formula & space group & theory & result \\
\hline
hexagonal InNiTm & P6̄2m, hexagonal & r²SCAN & minimum Ni–In interatomic distance 2.64 Å; minimum Tm–Ni interatomic distance 2.89 Å \\
triclinic CuAgSr₂F₈ & P1̄, triclinic & r²SCAN & minimum Cu–F interatomic distance 1.89 Å; minimum Ag–F interatomic distance 2.09 Å; minimum Sr–F interatomic distance 2.45 Å \\
tetragonal AlCuLa₆ & I4/mmm, tetragonal & r²SCAN & minimum La–Al interatomic distance 3.23 Å; minimum La–Cu interatomic distance 3.23 Å; nearest-neighbour La–La distance 3.48 Å \\
monoclinic Sc₆SbAs₃S₂ & C2/m, monoclinic & r²SCAN & minimum Sc–As interatomic distance 2.65 Å; minimum Sc–S interatomic distance 2.66 Å; minimum Sc–Sb interatomic distance 2.82 Å \\
K2MgPa2Se6 & C2/m & r²SCAN+rVV10 & minimum Mg–Se interatomic distance 2.79 Å; minimum Pa–Se interatomic distance 2.86 Å; minimum K–Se interatomic distance 3.28 Å \\
triclinic C₂₈H₃₀MnN₆O₈S₂ & P1̄, triclinic & r²SCAN+rVV10 & minimum H–O interatomic distance 0.98 Å; minimum H–C interatomic distance 1.08 Å; minimum N–C interatomic distance 1.18 Å; minimum C–O interatomic distance 1.21 Å; nearest-neighbour C–C distance 1.38 Å; minimum C–S interatomic distance 1.62 Å \\
tetragonal IrFe₅Si₂ & P4̄m2, tetragonal & r²SCAN & nearest-neighbour Fe–Fe distance 2.42 Å; minimum Fe–Si interatomic distance 2.46 Å; minimum Ir–Si interatomic distance 2.49 Å \\
orthorhombic MoK₃O₄ & Pmn2₁, orthorhombic & r²SCAN+U & minimum Mo–O interatomic distance 1.83 Å; minimum K–O interatomic distance 2.53 Å \\
tetragonal FeSrSi₄O₁₀ & P4/ncc, tetragonal & r²SCAN+U & minimum Si–O interatomic distance 1.59 Å; minimum Fe–O interatomic distance 2.00 Å; minimum Sr–O interatomic distance 2.52 Å \\
triclinic C₁₀H₉NO₆ & P1̄, triclinic & r²SCAN+rVV10 & minimum C–H interatomic distance 1.08 Å; minimum C–O interatomic distance 1.21 Å; minimum O–N interatomic distance 1.22 Å; nearest-neighbour C–C distance 1.39 Å \\
monoclinic CrCu₃Tl₂F₁₂ & C2/m, monoclinic & r²SCAN+U & minimum Cr–F interatomic distance 1.81 Å; minimum Cu–F interatomic distance 1.90 Å; minimum Tl–F interatomic distance 2.80 Å \\
orthorhombic TiCu₂BaS₄ & I222, orthorhombic & r²SCAN & minimum Cu–S interatomic distance 2.17 Å; minimum Ti–S interatomic distance 2.28 Å; minimum Ba–S interatomic distance 3.28 Å \\
monoclinic Y₆P₅Te & C2/m, monoclinic & r²SCAN & minimum Y–P interatomic distance 2.74 Å; minimum Y–Te interatomic distance 3.03 Å \\
KLi2RhF6 & C2/c & r²SCAN & minimum Li–F interatomic distance 1.83 Å; minimum Rh–F interatomic distance 1.97 Å; minimum K–F interatomic distance 2.58 Å \\
trigonal Cu₂AcYGe₂ & P3̄m1, trigonal & r²SCAN & minimum Cu–Ge interatomic distance 2.48 Å; minimum Y–Cu interatomic distance 3.02 Å; minimum Ac–Ge interatomic distance 3.32 Å \\
rhombohedral Co₂Fr₃Cl₈ & R3̄m, rhombohedral & r²SCAN+U+rVV10 & minimum Co–Cl interatomic distance 2.22 Å; minimum Fr–Cl interatomic distance 3.49 Å \\
hexagonal Gd₅Si₃C & P6₃/mcm, hexagonal & r²SCAN & minimum Gd–C interatomic distance 2.50 Å; minimum Gd–Si interatomic distance 3.05 Å \\
monoclinic VRaRbS₄ & P2₁/m, monoclinic & r²SCAN+rVV10 & minimum V–S interatomic distance 2.13 Å; minimum Ra–S interatomic distance 3.21 Å; minimum Rb–S interatomic distance 3.42 Å \\
tetragonal ZnEu₂Si₂O₇ & P4̄2₁m, tetragonal & r²SCAN & minimum Si–O interatomic distance 1.60 Å; minimum Zn–O interatomic distance 1.94 Å; minimum Eu–O interatomic distance 2.54 Å \\
monoclinic PtIrCa₄ & C2/c, monoclinic & r²SCAN & minimum Ca–Ir interatomic distance 2.87 Å; minimum Ca–Pt interatomic distance 2.93 Å \\
tetragonal Sn₃PtPd₄Ba₂ & P4̄m2, tetragonal & r²SCAN & minimum Pd–Sn interatomic distance 2.67 Å; minimum Pd–Pt interatomic distance 2.74 Å; minimum Ba–Pd interatomic distance 3.47 Å \\
orthorhombic CoNiCuSe₄ & Imma, orthorhombic & r²SCAN & minimum Co–Se interatomic distance 2.37 Å; minimum Cu–Se interatomic distance 2.37 Å; minimum Ni–Se interatomic distance 2.40 Å \\
cubic AlAu₂Mg & Fm3̄m, cubic & r²SCAN & minimum Au–Al interatomic distance 2.79 Å; minimum Mg–Au interatomic distance 2.79 Å \\
monoclinic NpNaF₅ & C2/c, monoclinic & r²SCAN & minimum Np–F interatomic distance 2.12 Å; minimum Na–F interatomic distance 2.20 Å \\